Simulation summary

With r²SCAN+rVV10, we obtain for the etch step *RuO3 + *Cl → RuO3Cl(g) (the Ru is an adatom, and takes Cl from the terrace) on Ru(0001) + 1.0 Cl nm⁻² (terrace) (1.01 nm² supercell) (remark: a structure isn't fully relaxed) a r(Ru-Cl) at the TS, bond formed of 2.77 angstrom, a Ru–Cl separation at the saddle point (shortest of 3 bonds broken in the reaction) of 2.47 angstrom, a length of the longest of 3 scissile Ru-Cl bonds in the transition-state geometry of 2.78 angstrom and a lower bound on the magnitude of the transition-state imaginary frequency of 57 1/cm.